DFT results

1. ZnMg2O3 [Immm, orthorhombic]: PBE formation energy -2.22 eV per atom
2. InSbNi2O6 [R3], neutral Sb-on-In antisite, 40-atom cell, from the pure elements: TPSS (remark: not the ground state; doubtful: it includes the strain energy of another functional's geometry) formation energy 1.44 eV
3. SnPb4Se5 (100) [I4/mmm, tetragonal], film thickness 4.3 Å: PBE (remark: doubtful: it includes the strain energy of another functional's geometry) surface energy 0.20 J/m²
4. Rb3Cs3O2Br2 [Fmmm, orthorhombic]: PBE (remark: doubtful: the gap is so narrow that the bands may be inverted) electron effective mass 0.32 electron masses
5. NbTa2Ge6 (001) [C222, orthorhombic], film thickness 20.4 Å: PBE density of states within about 0.2 eV of the Fermi level 0.576 states/eV per atom
6. MnP-type PtGe [Pnma], (100) surface, 11.4 Å film: LDA surface energy 1.66 J/m²
7. Ga3PAs2 [P63mc], (10-10) surface, 10.2 Å film: r²SCAN+D3(BJ) ionization energy 5.18 eV
8. GaIn5As5P [Pm, monoclinic]: LDA energy of mixing from In5GaP6 and In5GaAs6 in the Pm structure 0.756 meV/atom
9. ordered Hg0.5Zn0.5Se (11-20) [P3m1, trigonal], film thickness 4.2 Å: LDA (remark: doubtful: it includes the strain energy of another functional's geometry) surface energy 0.26 J/m²
10. WMoTi2Si8 [C222, orthorhombic]: PBEsol formation energy -0.57 eV per atom
11. Sn5Ge [P1, triclinic], Sb_{Sn} (site 8 of 10), 1/20 substitution: PBEsol density of states within about 0.4 eV of the Fermi level 0.159 states/eV per atom
12. Eu4ClF7 [P-43m, cubic]: SevenNet-l3i5 (machine-learned potential) bulk modulus 60 GPa